[HSE06 hybrid DFT] rock salt magnesium monoxide, point defect Cr_Mg, charge +2, spin 1, about C2h symmetry, nucleus: Mg with 6 O at 2.06 to 2.14 Å, 3.01 Å from the atom with the most spin, mean of 8 alike: quadrupole coupling eQVzz/h of ²⁵Mg = -1.81 MHz, field-gradient asymmetry η = 0.85, net spin on the atom (in its Voronoi cell) = 0.002 electrons, net s spin on the atom (in its PAW sphere) = 0.001 electrons